Calculated properties

Task: estimate the r2SCAN+rVV10 result for perovskite-phase KNbO$_3$ (film orientation: (001), biaxial strain: -1%, space group: Cm, No. 8) (remark: not checked against measurements; functionals give different space groups).
Answer: CN_eff(Nb) 5.4, Δr$_{max}$(Nb) from the ideal site 0.18 Å and Δr$_{max}$(O) from the ideal site 0.01 Å

Task: estimate the r2SCAN+rVV10 result for monoclinic P21/c Hf$_{0.5}$Zr$_{0.5}$O$_2$ co-doped with Ca (6.25%) and Nb (12.5%) on the cation sublattice (unstressed, disorder represented by a single Hf$_{13}$Zr$_{13}$Nb$_4$Ca$_2$O$_{64}$ quasirandom cell).
Answer: CN_eff(Nb) 6.2, mean bond length at Nb sites 2.030 Å, CN_eff(Hf) 6.7, mean bond length at Hf sites 2.126 Å, CN_eff(Zr) 6.7 and mean bond length at Zr sites 2.138 Å

Task: estimate the r2SCAN+rVV10 result for Gd,Nb-codoped polar orthorhombic Hf$_{0.5}$Zr$_{0.5}$O$_2$ (Pca2₁) with 12.5% Gd and 12.5% Nb on the cation sites (unstressed, disorder represented by a single Hf$_{12}$Zr$_{12}$Gd$_4$Nb$_4$O$_{64}$ quasirandom cell).
Answer: CN_eff(Nb) 6.2, mean bond length at Nb sites 2.033 Å, CN_eff(O) 3.3 and mean bond length at O sites 2.132 Å

Task: estimate the r2SCAN+rVV10 result for antipolar Hf$_{0.5}$Zr$_{0.5}$O$_2$ (orthorhombic, Pbca, No. 61) with site occupancies of 6.25% Nb (cation) and 3.12% N (anion) (unstressed, disorder represented by a single Hf$_{15}$Zr$_{15}$Nb$_2$O$_{62}$N$_2$ quasirandom cell).
Answer: CN_eff(Nb) 6.7, mean bond length at Nb sites 2.068 Å, CN_eff(Hf) 6.9, mean bond length at Hf sites 2.135 Å, CN_eff(Zr) 6.8 and mean bond length at Zr sites 2.150 Å

Q: What does r2SCAN+rVV10 give for cation–anion codoped Pca2₁ Hf$_{0.5}$Zr$_{0.5}$O$_2$ (Nb on 12.5% of cation sites, N on 6.25% of anion sites) (unstressed, disorder represented by a single Hf$_{14}$Zr$_{14}$Nb$_4$O$_{60}$N$_4$ quasirandom cell)?
A: The CN_eff(Nb) is 6.5, the mean bond length at Nb sites is 2.068 Å, the CN_eff(Hf) is 6.8, the mean bond length at Hf sites is 2.132 Å, the CN_eff(Zr) is 6.7 and the mean bond length at Zr sites is 2.147 Å.

Q: What does r2SCAN+rVV10 give for HfO$_2$ in the tetragonal P42/nmc structure with Nb replacing 6.25% of the cations and N replacing 3.12% of the anions (unstressed, disorder represented by a single Hf$_{30}$Nb$_2$O$_{62}$N$_2$ quasirandom cell)?
A: The CN_eff(Nb) is 4.6, the mean bond length at Nb sites is 1.957 Å, the CN_eff(Hf) is 6.5, the mean bond length at Hf sites is 2.132 Å, the CN_eff(O) is 3.2 and the mean bond length at O sites is 2.124 Å.

Q: What does r2SCAN+rVV10 give for monoclinic P21/c HfO$_2$ co-doped with Ba (3.12%) and Nb (6.25%) on the cation sublattice (unstressed, disorder represented by a single Hf$_{29}$Nb$_2$BaO$_{64}$ quasirandom cell)?
A: The CN_eff(Nb) is 6.6, the mean bond length at Nb sites is 2.046 Å, the CN_eff(Hf) is 6.7, the mean bond length at Hf sites is 2.127 Å, the CN_eff(Ba) is 6.7 and the mean bond length at Ba sites is 2.470 Å.

Q: What does r2SCAN+rVV10 give for cation–anion codoped Pca2₁ ZrO$_2$ (Nb on 12.5% of cation sites, N on 6.25% of anion sites) (unstressed, disorder represented by a single Zr$_{28}$Nb$_4$O$_{60}$N$_4$ quasirandom cell)?
A: The CN_eff(Nb) is 6.4, the mean bond length at Nb sites is 2.068 Å, the CN_eff(Zr) is 6.7, the mean bond length at Zr sites is 2.147 Å, the CN_eff(O) is 3.3 and the mean bond length at O sites is 2.136 Å.

Task: estimate the r2SCAN+rVV10 result for monoclinic P21/c ZrO$_2$ co-doped with Mg (3.12%) and Nb (6.25%) on the cation sublattice (unstressed, disorder represented by a single Zr$_{29}$Nb$_2$MgO$_{64}$ quasirandom cell).
Answer: CN_eff(Nb) 6.5, mean bond length at Nb sites 2.046 Å, CN_eff(Zr) 6.7, mean bond length at Zr sites 2.139 Å, CN_eff(Mg) 6.3 and mean bond length at Mg sites 2.163 Å

Task: estimate the r2SCAN+rVV10 result for Ga/Nb co-doped tetragonal Hf$_{0.5}$Zr$_{0.5}$O$_2$ (P42/nmc) with 12.5% Ga and 12.5% Nb on the cation sites (unstressed, disorder represented by a single Hf$_{12}$Zr$_{12}$Ga$_4$Nb$_4$O$_{64}$ quasirandom cell) (remark: the tetragonal cell is distorted, and is tetragonal only on average).
Answer: CN_eff(Nb) 5.3, mean bond length at Nb sites 1.976 Å, CN_eff(O) 2.9 and mean bond length at O sites 2.073 Å